DFT results

Within r²SCAN+rVV10, adsorption system of C2H6 on hydroxylated In2O3(111) (bixbyite), 3.4 bridging OH nm^-2 (adsorbed without dissociation, 0.56/nm²) is found to have a shortest nonbonded distance from adsorbate H to surface In of 2.71 Å, a largest change in C-H bond length on adsorption of 0.005 Å and a largest change in C-C bond length on adsorption of 0.000 Å.